Relaxed structures from a DFT study of an adlayer of CN on Al-terminated D023-ZrAl3(110)

They can include metastable forms and reference structures, such as a clean host or a free molecule. Learned potentials proposed many of the starting structures, and made any amorphous part.

A slab (Al66C15N15Zr18), relaxed in rev-vdW-DF2 with the first 48 atoms held:
114
Lattice="12.1265 0 0 -0.2084 12.1247 0 0 0 25" pbc="T T F"
Al 6.063 0 6
Al 0.993 1.01 6
Al 8.05 2.021 6
Al 2.979 3.031 6
Al 10.036 4.042 6
Al 4.966 5.052 6
Al -0.104 6.062 6
Al 6.952 7.073 6
Al 1.882 8.083 6
Al 8.938 9.094 6
Al 3.869 10.104 6
Al 10.925 11.114 6
Al 3.529 0.505 7.417
Zr 10.662 1.439 7.417
Zr 5.437 2.602 7.417
Al 0.444 3.537 7.417
Al 7.502 4.546 7.417
Zr 2.508 5.481 7.417
Zr 9.41 6.644 7.417
Al 4.416 7.579 7.417
Al 11.474 8.588 7.417
Zr 6.481 9.523 7.417
Zr 1.256 10.685 7.417
Al 8.389 11.62 7.417
Al 6.063 0 8.834
Al 0.993 1.01 8.834
Al 8.05 2.021 8.834
Al 2.979 3.031 8.834
Al 10.036 4.042 8.834
Al 4.966 5.052 8.834
Al -0.104 6.062 8.834
Al 6.952 7.073 8.834
Al 1.882 8.083 8.834
Al 8.938 9.094 8.834
Al 3.869 10.104 8.834
Al 10.925 11.114 8.834
Zr 3.451 0.581 10.25
Al 10.584 1.516 10.25
Al 5.515 2.525 10.25
Zr 0.522 3.46 10.25
Zr 7.423 4.623 10.25
Al 2.43 5.558 10.25
Al 9.488 6.567 10.25
Zr 4.495 7.502 10.25
Zr 11.396 8.665 10.25
Al 6.403 9.599 10.25
Al 1.334 10.608 10.25
Zr 8.467 11.543 10.25
Al 1.819 8.069 11.521
Al 6.054 0.017 11.587
Al 9.968 3.998 11.623
Al 12.014 6.048 11.614
Al 6.99 7.073 11.628
Al 3.881 10.222 11.565
Al 8.007 1.948 11.69
Al 4.985 5.105 11.675
Al 8.947 9.069 11.656
Al 10.981 11.07 11.733
Al 1.026 1.036 11.819
Al 2.992 3.053 11.787
Al 7.609 4.627 12.858
Zr 6.407 9.394 13.026
Zr 10.486 1.372 13.117
Zr 2.592 5.595 13.149
Zr 9.468 6.7 13.068
Al 3.642 0.53 13.157
Al 0.09 3.801 13.168
Al 11.775 8.331 13.193
Zr 1.369 10.654 13.22
Zr 5.564 2.812 13.28
Al 3.664 8.328 13.347
Al 8.537 11.105 13.336
Al 6.552 0.236 14.172
C 8.531 0.822 14.432
Al 6.799 6.667 14.407
C 6.424 4.73 14.518
Al 3.12 2.821 14.646
N 7.476 3.736 14.619
Al 9.577 4.108 14.59
N 0.9 4.992 14.625
C 11.108 2.863 14.669
N 4.901 9.065 14.688
N 9.431 12.071 14.664
Al 1.303 1.003 14.826
C 2.927 7.08 14.899
C 1.839 4.183 14.973
Al 11.581 6.23 15.003
N 11.701 1.705 15.11
C 6.061 8.423 15.094
N 3.645 6.061 15.228
N 8.55 6.924 15.181
Al 3.618 10.483 15.175
C 9.586 5.996 15.267
N 0.601 11.366 15.333
Al 1.488 8.423 15.406
Al 8.029 8.732 15.425
C 5.823 2.159 15.604
N 4.831 2.974 15.587
C 1.584 10.386 15.553
Al 7.786 2.173 15.703
Al 4.961 4.927 15.879
C 5.54 11.712 15.91
Al 10.91 12.076 15.868
C 2.364 1.482 16.478
N 9.244 9.543 16.622
N 4.717 11.233 16.615
C 0.194 7.07 16.659
C 10.087 10.355 16.672
N 9.056 1.874 17.099
C 9.974 1.137 17.189
N 0.815 7.843 17.301
N 2.866 1.793 17.489
C 5.641 5.321 17.652
N 6.216 5.579 18.631

A slab (Al66C15N15Zr18), relaxed in rev-vdW-DF2 with the first 48 atoms held:
114
Lattice="12.1265 0 0 -0.2084 12.1247 0 0 0 25" pbc="T T F"
Al 6.063 0 6
Al 0.993 1.01 6
Al 8.05 2.021 6
Al 2.979 3.031 6
Al 10.036 4.042 6
Al 4.966 5.052 6
Al -0.104 6.062 6
Al 6.952 7.073 6
Al 1.882 8.083 6
Al 8.938 9.094 6
Al 3.869 10.104 6
Al 10.925 11.114 6
Al 3.529 0.505 7.417
Zr 10.662 1.439 7.417
Zr 5.437 2.602 7.417
Al 0.444 3.537 7.417
Al 7.502 4.546 7.417
Zr 2.508 5.481 7.417
Zr 9.41 6.644 7.417
Al 4.416 7.579 7.417
Al 11.474 8.588 7.417
Zr 6.481 9.523 7.417
Zr 1.256 10.685 7.417
Al 8.389 11.62 7.417
Al 6.063 0 8.834
Al 0.993 1.01 8.834
Al 8.05 2.021 8.834
Al 2.979 3.031 8.834
Al 10.036 4.042 8.834
Al 4.966 5.052 8.834
Al -0.104 6.062 8.834
Al 6.952 7.073 8.834
Al 1.882 8.083 8.834
Al 8.938 9.094 8.834
Al 3.869 10.104 8.834
Al 10.925 11.114 8.834
Zr 3.451 0.581 10.25
Al 10.584 1.516 10.25
Al 5.515 2.525 10.25
Zr 0.522 3.46 10.25
Zr 7.423 4.623 10.25
Al 2.43 5.558 10.25
Al 9.488 6.567 10.25
Zr 4.495 7.502 10.25
Zr 11.396 8.665 10.25
Al 6.403 9.599 10.25
Al 1.334 10.608 10.25
Zr 8.467 11.543 10.25
Al 6.045 0.036 11.643
Al 0.93 0.96 11.632
Al 9.888 4.014 11.562
Al -0.074 6.121 11.584
Al 1.892 8.101 11.6
Al 3.925 10.155 11.615
Al 4.912 5.088 11.69
Al 6.959 7.096 11.713
Al 9.015 9.068 11.714
Al 7.938 1.99 11.806
Al 2.914 2.971 11.776
Al 10.95 11.082 11.752
Al 7.46 4.626 12.929
Zr 10.512 1.502 13.041
Zr 6.593 9.574 13.04
Zr 2.472 5.414 13.113
Zr 9.569 6.618 13.112
Al 4.216 7.732 13.091
Zr 1.403 10.616 13.082
Al 3.554 0.476 13.177
Zr 5.332 2.714 13.23
Al 11.914 4.027 13.197
Al 11.721 8.458 13.162
Al 8.645 11.384 13.387
Al 1.011 1.005 14.247
Al 6.546 0.387 14.3
N 5.185 8.657 14.548
C 8.562 1.067 14.622
Al 3.986 10.164 14.595
N 10.938 3.034 14.721
C 6.719 4.62 14.723
N 0.89 4.82 14.697
C 2.989 6.952 14.734
N 9.685 0.326 14.838
C 6.418 8.162 14.827
Al 8.513 8.798 14.945
Al 9.527 4.226 15.022
Al 11.916 6.377 14.985
C 11.588 1.95 15.113
C 1.888 4.09 15.056
Al 1.772 8.543 15.058
N 3.537 5.893 15.191
N 0.404 11.439 15.199
C 10 6.102 15.294
N 8.904 6.978 15.289
C 5.732 1.986 15.366
N 4.566 2.74 15.5
Al 4.844 4.625 15.497
Al 7.147 6.391 15.55
C 0.768 10.307 15.49
Al 2.733 2.389 15.553
N 7.79 4.131 15.683
C 5.481 11.467 15.79
Al 7.56 2.334 15.95
N 9.527 9.743 16.288
N 4.576 10.92 16.343
Al 11.15 0.416 16.38
C 0.677 7.235 16.573
C 10.18 10.639 16.669
C 1.695 1.46 17.121
N 1.421 7.988 17.096
C 5.61 5.507 17.217
N 0.711 0.892 17.431
N 6.453 6.305 17.43
C 9.695 1.306 17.519
N 8.645 1.827 17.463

A slab (Al66C15N15Zr18), relaxed in rev-vdW-DF2 with the first 48 atoms held:
114
Lattice="12.1265 0 0 -0.2084 12.1247 0 0 0 25" pbc="T T F"
Al 6.063 0 6
Al 0.993 1.01 6
Al 8.05 2.021 6
Al 2.979 3.031 6
Al 10.036 4.042 6
Al 4.966 5.052 6
Al -0.104 6.062 6
Al 6.952 7.073 6
Al 1.882 8.083 6
Al 8.938 9.094 6
Al 3.869 10.104 6
Al 10.925 11.114 6
Al 3.529 0.505 7.417
Zr 10.662 1.439 7.417
Zr 5.437 2.602 7.417
Al 0.444 3.537 7.417
Al 7.502 4.546 7.417
Zr 2.508 5.481 7.417
Zr 9.41 6.644 7.417
Al 4.416 7.579 7.417
Al 11.474 8.588 7.417
Zr 6.481 9.523 7.417
Zr 1.256 10.685 7.417
Al 8.389 11.62 7.417
Al 6.063 0 8.834
Al 0.993 1.01 8.834
Al 8.05 2.021 8.834
Al 2.979 3.031 8.834
Al 10.036 4.042 8.834
Al 4.966 5.052 8.834
Al -0.104 6.062 8.834
Al 6.952 7.073 8.834
Al 1.882 8.083 8.834
Al 8.938 9.094 8.834
Al 3.869 10.104 8.834
Al 10.925 11.114 8.834
Zr 3.451 0.581 10.25
Al 10.584 1.516 10.25
Al 5.515 2.525 10.25
Zr 0.522 3.46 10.25
Zr 7.423 4.623 10.25
Al 2.43 5.558 10.25
Al 9.488 6.567 10.25
Zr 4.495 7.502 10.25
Zr 11.396 8.665 10.25
Al 6.403 9.599 10.25
Al 1.334 10.608 10.25
Zr 8.467 11.543 10.25
Al 1.807 8.043 11.521
Al 6.067 0.038 11.63
Al 11.999 6.017 11.644
Al 6.968 7.082 11.637
Al 8.945 9.069 11.641
Al 3.905 10.24 11.591
Al 0.987 0.97 11.728
Al 8.024 1.986 11.686
Al 10.031 4.021 11.709
Al 4.945 5.079 11.68
Al 10.965 11.073 11.723
Al 2.991 3.036 11.817
Al 7.54 4.629 12.847
Al 0.416 3.484 13.028
Zr 6.467 9.438 13.046
Zr 10.517 1.412 13.111
Zr 2.532 5.538 13.149
Zr 9.437 6.716 13.053
Al 3.551 0.595 13.185
Al 11.759 8.33 13.176
Zr 1.375 10.617 13.176
Zr 5.541 2.78 13.342
Al 3.703 8.259 13.32
Al 8.661 11.137 13.363
Al 6.657 0.266 14.208
Al 6.82 6.63 14.426
C 8.647 0.833 14.533
Al 1.013 1.024 14.484
Al 9.496 4.075 14.497
N 0.758 4.745 14.525
C 6.439 4.695 14.548
N 7.496 3.7 14.664
N 4.921 9.011 14.663
C 1.759 3.914 14.765
N 9.519 12.099 14.768
Al 11.614 6.137 14.893
C 2.891 7.016 14.901
Al 3.058 2.545 15.126
C 6.088 8.387 15.083
Al 3.624 10.44 15.087
N 10.579 2.727 15.159
C 9.628 5.932 15.212
N 3.606 5.997 15.222
N 8.581 6.868 15.174
C 11.442 1.816 15.296
Al 1.494 8.46 15.323
Al 8.063 8.675 15.416
N 0.615 11.437 15.361
C 1.575 10.472 15.523
C 5.897 2.127 15.654
N 4.881 2.923 15.672
Al 7.861 2.146 15.843
Al 4.962 4.895 15.876
C 5.566 11.697 15.897
Al 10.938 11.983 16.086
C 0.203 7.04 16.526
N 4.682 11.219 16.525
N 9.269 9.438 16.65
C 10.133 10.222 16.733
C 2.447 1.645 16.787
N 0.753 7.869 17.166
N 8.914 1.582 17.346
C 9.862 0.884 17.436
N 1.899 1.108 17.67
C 5.589 5.331 17.66
N 6.127 5.6 18.658
